Formula	System	Functional	Remark	Quadrupole coupling eQVzz/h of ⁶⁹Ga [MHz]	Net spin on the atom (in its Voronoi cell) [electrons]
GaN	Mn<sub>Ga</sub>–V<sub>Ga</sub> center, charge -3, spin 2, about Cs symmetry, nucleus: Ga with 4 N at 1.90 to 1.95 Å, 3.23 Å from the atom with the most spin	DD-PBE0 on HSE06 geometries	may be spin-contaminated	-11.6	0.010